Computed values

At the r2SCAN meta-GGA level, interstitial Ar in ferroelectric LiNbO3 (R3c) (remark: the guest may have taken a host atom's site) shows a nearest-neighbour distance d_NN of Ar (neighbour: Li), charge +4 of 2.25 angstrom, a nearest-neighbour distance d_NN of Ar (neighbour: Li), charge +3 of 2.15 angstrom, a nearest-neighbour distance d_NN of Ar (neighbour: Li), charge +2 of 2.20 angstrom and a nearest-neighbour distance d_NN of Ar (neighbour: O), charge 0 of 2.40 angstrom.